Calculated properties

Formula & Symmetry & System & Method & Remark & Result \\
\hline
Σ15 (5-12)[11-2] symmetric tilt grain boundary in CsCl-type IrAl & - & - & RPBE & not checked against measurements & grain boundary energy 1.339 J m-2 \\
B2 AlNi & #221 & Sb substitutional on Ni & PBEsol & not checked against measurements & trace of the relaxation volume tensor 16.0 Å³; biaxial strain coefficient of the formation energy, (001) plane, tensile strain positive -120 meV/%; strain derivative of the defect formation energy under uniaxial tension along [100] -36 meV/% \\